Computed values

| Compound | Symmetry | Method | Volume per atom [Å³/atom] |
|---|---|---|---|
| NaBaAgSnS4 | I-4 | DFT (PBEsol) | 24.9 |
| Hf1 Pd2 Si2 | I4/mmm, No. 139 | DFT-LDA | 15.1 |